Computed values

## (101)-oriented alpha-cristobalite SiO$_{2}$ with 4.9 Q3 Si-OH surface sites per nm², band of the O-H stretch of weakly hydrogen-bonded OH bonded to Si (the higher in wavenumber of 2 such; 2 modes per cell) at the reacting site before the step O-H* + BCl3 → O-BCl2* + HCl, 1.6 nm² cell
r2SCAN+rVV10 results
mean bond distance of the stretching bonds: 0.964 Å
longitudinal Cartesian force constant between the bonded atoms: 48.9 eV/Å²
H···O hydrogen-bond length: 2.55 Å

## amorphous InGaZnO$_{4}$ with 6.9 OH/nm², band of the O-H stretch of hydrogen-bonded OH bonded to Ga and In (one mode per cell) at the reacting site before the step O-SiH3* + H2O → O-SiH2(OH)* + H2 (earlier: SiH3(NiPr2) binds at O-H and loses NiPr2 as HNiPr2), 1.2 nm² cell
DFT (PBEsol) results
remark: one small patch, and a learned potential made the glass
mean bond distance of the stretching bonds: 1.002 Å

## bare Mo(110), band of the C-C stretch of CH3 bonded to C (mixed with the rock of CH2 bonded to C and Ru; the higher in wavenumber of 2 such; one mode per cell) at the reacting site after the step Ru(dmbd)(CO)3 → Ru(dmbd)(CO)2* + CO* (dmbd = 2,3-dimethylbutadiene), 1.1 nm² cell
DFT (PBEsol) results
remark: the product may have lower forms
mean bond distance of the stretching bonds: 1.495 Å

## bare Ir(111), band of the C-C stretch of CH bonded to two C and Pt (mixed with the bend of CH bonded to two C and Pt; the 3rd highest in wavenumber of 3 such; one mode per cell) at the reacting site after the step Pt(MeCp)Me3 → C9H15Pt* + H* (Pt(MeCp)Me3 dissociates at a C-H bond of the ring's methyl), 1.0 nm² cell
r2SCAN+rVV10 results
remark: the product may have lower forms
mean bond distance of the stretching bonds: 1.467 Å
longitudinal Cartesian force constant between the bonded atoms: 21.5 eV/Å²
band composition (share of the assigned motion): 28 %

## β-Si$_{3}$N$_{4}$(0001) surface terminated with 6.0 NH$_{2}$ and 6.0 NH per nm², band of the antisymmetric N-H stretch of weakly hydrogen-bonded NH2 bonded to Si (one mode per cell) at the reacting site after the step N-H* + Hf(NEtMe)4 → N-Hf(NEtMe)3* + HNEtMe, 1.5 nm² cell
rev-vdW-DF2 results
remark: the product may have lower forms
mean bond distance of the stretching bonds: 1.021 Å

## pristine Ru(0001), band of the antisymmetric C-H stretch of CH3 bonded to N (the highest in wavenumber of 3 such; 2 modes per cell) at the reacting site after the step Ta(NMe2)5 → Ta(NMe2)4* + NMe2*, 1.0 nm² cell
DFT (PBEsol) results
remark: another conformer than in r2SCAN+rVV10; the product may have lower forms
mean bond distance of the stretching bonds: 1.098 Å

## W(110)-(2×1)-O with O in threefold hollows at half-monolayer coverage, band of the W-O stretch of O bonded to Hf and two W (one mode per cell) at the reacting site after the step HfCl4 → HfCl3* + Cl*, 1.1 nm² cell
r2SCAN+rVV10 results
remark: the product may have lower forms
mean bond distance of the stretching bonds: 2.148 Å
longitudinal Cartesian force constant between the bonded atoms: 5.6 eV/Å²

## OH-covered monoclinic HfO$_{2}$($\bar{1}$11) (2.3 terminal OH nm⁻², 2.3 bridging OH nm⁻²), band of the antisymmetric Mo-C stretch of C bonded to Mo and O (the lower in wavenumber of 2 such; 2 modes per cell) at the reacting site after the step Mo(CO)6 → Mo(CO)5* + CO, 1.3 nm² cell
r2SCAN+rVV10 results
remark: the product may have lower forms
mean bond distance of the stretching bonds: 2.073 Å
longitudinal Cartesian force constant between the bonded atoms: 2.4 eV/Å²
band composition (share of the assigned motion): 64 %

## bare AlN(10-10), band of the Al-N stretch of N bonded to Al and two C (one mode per cell) at the reacting site after the step Hf(NMe2)4 → Hf(NMe2)3* + NMe2*, 0.9 nm² cell
HSE06-D3(BJ) results
remark: the product may have lower forms
mean bond distance of the stretching bonds: 1.878 Å